Simulation summary

(110) Cd₂OSe surface (Cmc2₁), 10.8 Å thick film by r2SCAN (remark: doubtful: the cells may differ in a second way, such as a distortion that only some of them made, so their differences needn't come from the stated change) => E_vac − E_VBM 5.76 eV
Zn2GeSiN4 (I-4), In substituting for Ge, 1 in 4 by r2SCAN => total magnetic moment per cell 0.998 Bohr magnetons, largest atomic spin magnetic moment 0.123 Bohr magnetons
Mo₂N₄TiV (P3m1), manganese-for-vanadium substitution (Mn_V), substitution level 1/4 by HSE12s (remark: doubtful: the cells may differ in a second way, such as a distortion that only some of them made, so their differences needn't come from the stated change) => density of states within about 0.4 eV of the Fermi energy 0.310 states/eV per atom
Ag₂AuSn (I-4m2), platinum-for-silver substitution (PtAg) (site 1 of 2), substitution level 1/16 by HSE06 => substitutional energy -0.69 eV
Ag₄Cu₄Pt (I4/mmm) by MACE-MPA-0 (machine-learned potential) (remark: doubtful: the cell and its end members may not have kept one structure) => ΔE_mix vs. I4/mmm Pt₅Ag₄ and I4/mmm Cu₅Ag₄ -36.84 meV atom⁻¹
TaFe2Al (P4/mmm), neutral Ta vacancy, 32-atom cell, from the pure elements by PBEsol => ΔEf 4.39 eV
Ag₂RuZn₅ (Fmmm), neutral silver vacancy (VAg), 32-atom supercell, referenced to the pure elements by r²SCAN+SOC (remark: doubtful: it includes the strain energy of another functional's geometry) => ΔEf 0.45 eV
CdP₂Rb₄ (R-3m) by HSE06 => calculated widest gap in the density of states around EF 1.294 eV, calculated electronic gap between occupied and empty levels 1.294 eV
Cd₂MgS₇Zn₄ (Cm), neutral sulfur vacancy (VS) (site 3 of 7), 28-atom supercell, referenced to the pure elements by r²SCAN+D3(BJ) => ΔEf 3.29 eV
GeO₆Pd₂, arsenic-for-oxygen substitution (AsO) (next to 2 Ge and 1 Pd) in a sheet, substitution level 1/30 by PBEsol (remark: doubtful) => E_vac − E_VBM 6.95 eV
NaLuSe2 (R-3m), (11-20) surface, 4.0 Å film by sX-LDA => E_vac − E_VBM 6.23 eV
BeCd₂SeTe₂ (I-4m2) by PET-OMat-S (machine-learned potential) => cell volume per atom 29.3 Å³/atom
(001) MgO₈Ti₄ surface (F-43m), 8.4 Å thick film by BEEF-vdW => density of states within about 0.2 eV of the Fermi energy 0.477 states/eV per atom
Cu₂Si₂Y, slab model of the (100) surface, approximately 8 Å thick, with Ag on the outermost Cu sites by HISS => calculated band gap 0.00 eV
AgCu (P4/mmm), (110) surface, 6.1 Å film by HSE06 (remark: doubtful: it includes the strain energy of another functional's geometry) => γ_surf 1.01 J/m2
CoIr₂Zn (I-4m2) by PBEsol+DMFT => max. long-lived d moment (PM state) 0.305 Bohr magnetons, largest instantaneous d-shell moment m_inst 1.497 Bohr magnetons, mass enhancement m*/m 1.313
ordered Sn₁.₅Ge₀.₅O₃ (R3) by HSE06 => median energy of optical transitions 7.698 eV
InPd₂Pu₂ (P4/mbm) by SOGGA (remark: not the ground state) => calculated band gap 0.00 eV
Mg2Cd3S4Se (R3m), (11-20) surface, 4.1 Å film by HSE06 => γ_surf 0.37 J/m2
(110) Cs₂F₆FeRb surface (Fm-3m), 13.0 Å thick film by HSE06 => calculated band gap 5.01 eV
(110) Hf₅NbRu₄ surface (P4/mmm), 9.1 Å thick film by PBEsol => density of states within about 0.2 eV of the Fermi energy 0.657 states/eV per atom
CaCuGaLa, slab model of the (110) surface, approximately 10 Å thick, with Sr on the outermost Ca sites by r2SCAN => workfunction 2.72 eV
(100) orthorhombic BeN₂Si surface (Pna2₁), 12.4 Å thick film by HSE06 => calculated minimum vertical band gap 3.843 eV
Bi₂Hf₆Si (P31m), neutral bismuth vacancy (VBi), cell size N_atoms = 27 by BLYP => density of states within about 0.4 eV of the Fermi energy 0.629 states/eV per atom
Sc4Ga2CN (P-3m1), neutral H interstitial, 32-atom cell, from the pure elements by r2SCAN => ΔEf -0.61 eV
BaPbHfZrO6 (F-43m) by PBEsol (remark: doubtful) => harmonic mean of the directional hole effective masses 1.579 m_e
(110) In₃S₂Se₂ surface (C2/m), 7.4 Å thick film by r2SCAN => mean nearest-neighbour distance 2.588 Å, slab thickness between the outermost nuclei 6.392 Å, minimum nearest-neighbour distance 2.513 Å
Sc2Cu2Sn (P4/mbm), (101) surface, 4.7 Å film by r2SCAN => γ_surf 1.51 J/m2
SrYAuSe2S (Pm) by SOGGA11 => heat of formation -1.47 eV atom⁻¹
(110) CoPdV₂ surface (P4/mmm), 5.5 Å thick film by HSE12s => density of states within about 0.2 eV of the Fermi energy 0.606 states/eV per atom
Sc2CuSe (Cmcm), (001) surface, 11.6 Å film by HSE06 => density of states within about 0.2 eV of the Fermi energy 0.355 states/eV per atom
Sn2S3Se (Cm), sheet, 1 layer by rev-vdW-DF2 (remark: doubtful) => E_vac − E_VBM 6.59 eV